1T-TiS₂, +2.25% [112̄0]/[11̄00] shear strain
functional: vdW-DF-cx
density of states within about 0.2 eV of the Fermi level: 0.183 states/eV per atom
mean Fermi velocity: 3.035 10⁵ m/s
energy relative to the unstrained cell: 1.779 meV/atom
shear stress: 1.359 GPa

BaCo₂SbAs (I4mm)
functional: PBEsol
density of states within about 0.2 eV of the Fermi level: 0.914 states/eV per atom
shear modulus (Hill average): 37.36 GPa
Young's modulus (Hill average): 95.94 GPa
elastic constant C11: 126.2 GPa
elastic constant C12: 39.14 GPa
elastic constant C13: 62.16 GPa